Crystal  Symmetry  System  Theory  Thermoelectric power from the band structure alone for 10¹⁹ holes/cm³ at 600 K [μV/K]  m*$_{cond}$ (10¹⁹ holes/cm³, 600 K) [m_0]  Complexity factor at 600 K under 10¹⁹ cm⁻³ hole doping  Power factor S²σ at optimal hole doping at 600 K for a relaxation time of 10 fs [μW/(cm K²)]  Best-axis power factor S²σ at optimal hole doping at 600 K for a relaxation time of 10 fs [μW/(cm K²)]  Ratio of the maximum p-type power factor along the best axis to the worst-axis power factor at the same carrier concentration and 600 K
CdSb2  I4122  temperature: 600, bands: hse06, doping: 19  Boltzmann transport at a constant relaxation time (r2SCAN's bands fitted to HSE06's, with spin-orbit coupling)  432  0.46  6.2  61.5  68.1  1.4
BiSb$_3$Te$_6$  R-3m  temperature: 600, bands: hse06, doping: 19  Boltzmann transport at a constant relaxation time (r2SCAN's bands fitted to HSE06's, with spin-orbit coupling)  217  0.13  13.0  48.4  56.4  1.7
Sb2Se3  P-3m1  temperature: 600, bands: hse06, doping: 19  Boltzmann transport at a constant relaxation time (r2SCAN's bands fitted to HSE06's, with spin-orbit coupling)  272  0.35  1.3  56.4  59.3  1.2
HgCdTe2  I-42d  temperature: 600, bands: hse06, doping: 19  Boltzmann transport at a constant relaxation time (r2SCAN's bands fitted to HSE06's, with spin-orbit coupling)  343  0.51  1.7  14.3  14.4  1.0
GeSbSe  Pnna  temperature: 600, bands: hse06, doping: 19  Boltzmann transport at a constant relaxation time (r2SCAN's bands fitted to HSE06's, with spin-orbit coupling)  493  1.40  2.1  22.6  28.6  1.6
ZnSb$_2$  P4$_1$2$_1$2  temperature: 600, bands: hse06, doping: 19  Boltzmann transport at a constant relaxation time (r2SCAN's bands fitted to HSE06's, with spin-orbit coupling)  365  0.83  1.0  11.6  15.1  3.3
LuAgMgTe$_3$  P6$_3$mc  temperature: 600, bands: hse06, doping: 19  Boltzmann transport at a constant relaxation time (r2SCAN's bands fitted to HSE06's, with spin-orbit coupling)  377  0.64  1.8  15.7  16.2  1.1